DFT results

compound & system & method & remark & shortest ruthenium-aluminum distance [Å] & shortest ruthenium-copper distance [Å] & Bader charge of the Ru solute [e] & expansion normal to the boundary relative to the clean boundary [Å] \\
\hline
substitutional Ru on the Cu sublattice at the (211) twin boundary of θ-CuAl$_2$ & segregant areal density 1.36 nm^-2 & r²SCAN & may include another fault beside the boundary & 2.45 & 2.52 & -4.39 & 0.03 \\